Computed values

PBEsol on HSE06 geometries run on cassiterite (tin dioxide), tin monovacancy paired with substitutional fluorine on the oxygen site, charge -2, spin 1/2, about C1 symmetry, nucleus: Sn with 6 O at 1.97 to 2.10 Å, 5.05 Å from the atom with the most spin (remark: the isotropic part lacks core polarization) finished: isotropic ¹¹⁹Sn hyperfine coupling a = 51.2 MHz, axial ¹¹⁹Sn hyperfine coupling b (A∥ = a + 2b) = -0.72 MHz